Calculated properties

Within r2SCAN with semicore states, an O atom (bonded to 1 Ga and 3 Zn at 1.88 to 2.10 Å) in a-GaZnO (Ga:Zn = 1:1) (defect-free, quenched sample 4) (remark: such values missed their lab check; a learned potential made the glass) is found to have an electric quadrupole coupling constant C_Q of the O-17 nucleus of 1.99 MHz.

Within HSE06-D3(BJ)//r2SCAN+rVV10 with a ωB97M-V cluster correction, the reaction N-H* + Sn(iPr)(NMe2)3 → N-Sn(iPr)(NMe2)2* + HNMe2 (first ligand exchange) on (0001)-oriented beta-Si$_3$N$_4$ with surface concentrations of 6.0 NH$_2$/nm2 and 6.0 NH/nm2 (1.50 nm² cell) (remark: not checked against measurements) is found to have a reactant E$_{ad}$ (negative for exothermic adsorption) of -0.94 eV, a net energy change from isolated reactants to isolated products of -0.74 eV and an energy of reaction with all products still adsorbed, relative to the isolated reactants of -0.22 eV.

An O atom (bonded to 2 In and 2 Zn; 3.69 Å from the defect) at interstitial H (charge -1; as H on metal; nearest metals In at 1.7 Å, Zn at 1.8 Å, In at 2.1 Å, In at 3.3 Å and In at 3.4 Å) in amorphous In-Zn oxide (In:Zn = 2:1) was studied in LAK on r2SCAN geometries (remark: such values missed their lab check; a learned potential made the glass; usually not the lowest form at this charge), where its electric quadrupole coupling constant C_Q of the O-17 nucleus equals 1.96 MHz.

Within DFT-r2SCAN, a Ga atom (bonded to 4 O; 2.80 Å from the defect) at interstitial H (charge +1; as a hydroxyl; nearest metals Ga at 2.4 Å, Ga at 2.6 Å, Ga at 2.8 Å, In at 3.1 Å and Zn at 3.1 Å) in amorphous In-Ga-Zn oxide (In:Ga:Zn = 2:1:1) (remark: not checked against measurements; a learned potential made the glass; without the cell's charged background, about 0.2 eV higher per unit of positive charge; with the core hole its sign may differ) is found to have a Ga 1s BE shift (initial state only) vs. mean Ga BE of the defect-free film of 0.50 eV and a change in the atom's initial-state Ga 1s binding energy on introducing the defect of -0.06 eV.

the product complex of the gas-phase abstraction VCl4 + SiCl3 → VCl3 + SiCl4 (triplet) was studied in PW6B95-D3(BJ)//ωB97X-D3(BJ) (remark: not checked against measurements), where its enthalpy relative to the separated reactants at 298 K equals -221.1 kJ/mol.

Within DFT-HSE06, N migration by the interstitial mechanism in θ-Al2O3 in C2/m (path: the lowest for long-range travel along one line, charge -1) (remark: not checked against measurements) is found to have a migration energy of 1.15 eV, a migration volume (positive if pressure raises the barrier) of -1.5 Å3, a rate of change of the diffusion barrier with equibiaxial tensile strain in the (001) plane of 72 meV/% and a dE_m/dε (uniaxial stress ∥ [100], tensile ε > 0) of 53 meV/%.

Within DFT-r2SCAN, an O atom (neighbours In at 2.09 Å (which has 6 O), In at 2.18 Å (5 O), In at 2.23 Å (6 O); 3.17 Å from the defect) at an O vacancy holding one H (charge -1; as H on metal; the missing O was bonded to 2 In and 1 Ga; nearest metals Ga at 1.9 Å, In at 2.3 Å, In at 2.5 Å, In at 3.6 Å and Ga at 3.7 Å) in a-InGaO (In:Ga = 1:1) (remark: such values missed their lab check; a learned potential made the glass; it may ionize in a larger cell; metals trap two of the electrons, and in HSE06 such forms are almost never as stable as charge +1) is found to have an electric quadrupole coupling constant C_Q of the O-17 nucleus of 4.17 MHz and an EFG asymmetry parameter η of 0.76.

The complex formed by Cl on the Te site and Ag on the Cd site in zinc-blende CdTe (charge 0, atom: Te with 1 Ag at 2.71 Å and 3 Cd at 2.80 to 2.82 Å, 2.7 Å from the defect) was studied in PBEsol ΔSCF on r2SCAN geometries (remark: such values missed their lab check, which had only other elements), where its binding-energy shift of the Te 3d photoemission peak from its position in the defect-free material equals -0.16 eV.

MoF$_6$* + Si* → MoF$_5$* + SiF* on Mo$_3$Si(110) (Si termination, precovered with 8.9 Si per nm²) (1.35 nm² cell) was studied in rev-vdW-DF2 (remark: the barrier may be far too high, as the path may not begin at the reactant's lowest pose; the barrier may be too low, as DFT didn't follow the whole path; DFT didn't follow the whole path), where its Mo-F bond length in the transition state (breaking bond) equals 1.98 angstrom, its length of the forming F-Si bond in the transition state equals 2.23 angstrom, its imaginary frequency of the transition state (magnitude, rigid slab) equals 119 cm-1, its Q$_{ads}$^TS (Bader, net) equals -0.43 e and its ZPE difference between transition state and initial state equals -0.01 eV.

Within DFT-r2SCAN, an O atom (bonded to 3 In; 2.92 Å from the defect) at an O vacancy (charge +2; the missing O was bonded to 3 In and 1 Zn; nearest metals Zn at 2.1 Å, In at 2.5 Å, In at 2.6 Å, In at 2.8 Å and Zn at 3.1 Å) in amorphous In-Ga-Zn oxide (In:Ga:Zn = 5:1:3) (remark: not checked against measurements; a learned potential made the glass; includes a lasting rearrangement of the glass; without the cell's charged background, about 0.2 eV higher per unit of positive charge; with the core hole its sign may differ) is found to have an O 1s BE shift (initial state only) vs. mean O BE of the defect-free film of -0.54 eV and a change in the atom's initial-state O 1s binding energy on introducing the defect of -0.29 eV.

The band of the torsion of OH bonded to Ga (mixed with the skeletal bend at Mo bonded to Cl and three O; the 3rd highest in wavenumber of 3 such; one mode per cell) at the reacting site after the step O-H* + MoO2Cl2 → O-MoO2Cl* + HCl on OH/H-terminated GaAs(110) (one OH on each surface Ga, one H on each surface As) (1.4 nm² cell) was studied in rev-vdW-DF2 (remark: the product may have lower forms; less sure, as it couples to atoms that were held), where its harmonic wavenumber equals 309 cm-1.

Within rev-vdW-DF2, an interstitial H atom in the subsurface layers of the Si/Ti-terminated Ti$_5$Si$_3$(0001) slab (the most weakly bound atom of an adsorbed layer of 10.4 H atoms/nm² (5 per cell), with the others left on the surface, most stable site up to 2.15 Å deep) is found to have a H z-coordinate relative to the top atoms of the clean slab (positive towards vacuum) of -1.55 angstrom, a shortest H–Ti distance of 2.05 angstrom, a d_H–H (H atom to closest H) of 2.16 angstrom, a distance between H and its nearest H neighbour in the adsorbed layer of 2.16 angstrom and an atoms-in-molecules (AIM) charge of hydrogen of -0.66 e.

Within HSE06 on r2SCAN geometries, an O atom (bonded to 1 Ga and 3 Zn; 2.83 Å from the defect) at an O vacancy holding one H (charge -1; as H on metal; the missing O was bonded to 1 In, 1 Ga and 2 Zn; nearest metals Zn at 1.6 Å, Zn at 1.8 Å, Ga at 2.2 Å, In at 2.3 Å and Zn at 2.6 Å) in amorphous oxide with a metal composition of In:Ga:Zn = 1:3:6 (remark: such values missed their lab check; a learned potential made the glass; it may ionize in a larger cell; metals trap two of the electrons, and in HSE06 such forms are almost never as stable as charge +1) is found to have an electric quadrupole coupling constant C_Q of the O-17 nucleus of 3.31 MHz.

Within optB86b-vdW on r2SCAN geometries, dissolved Zr in RhSi in Pnma, no. 62 (rich limits set by the pure elements or spontaneous vacancies, ignoring other compounds) (remark: the same calculation in r2SCAN missed its lab check; may not be converged with the cell's size; this route is in doubt) is found to have a Q (V_Rh mechanism, equilibrium, Rh-rich, from the most stable site) of 6.62 eV and an activation energy for Rh-vacancy-mediated diffusion at equilibrium under Si-rich conditions, referenced to the most stable site of 3.34 eV.

Within DFT-PBEsol, the band of the O-H stretch of OH bonded to Si (one mode per cell) at the reacting site before the step O-SiMe3* + ZrCp(NMe2)3 → O-Zr(C5H5)(NMe2)2* + SiMe3(NMe2) (earlier: SiMe3(NMe2) binds at O-H and loses NMe2 as HNMe2) on α-cristobalite SiO$_2$(101) slab bearing 4.9 single silanols (≡Si-OH) per square nanometer of surface (1.6 nm² cell) (remark: such values missed their lab check in r2SCAN+rVV10) is found to have a harmonic wavenumber of 3652 cm-1.

Within r2SCAN with semicore states, the 12 Zn atoms in amorphous oxide with a metal composition of In:Ga:Zn = 3:2:1 (defect-free, quenched sample 6) (remark: such values missed their lab check; a learned potential made the glass) is found to have an all-site mean magnitude of C_Q (eQV_zz/h) for ⁶⁷Zn of 21.5 MHz, an average absolute nuclear quadrupole coupling constant (C_Q) of ⁶⁷Zn for the 7 sites with 4-fold oxygen coordination of 20.8 MHz and an average absolute nuclear quadrupole coupling constant (C_Q) of ⁶⁷Zn for the 5 sites with 5-fold oxygen coordination of 22.6 MHz.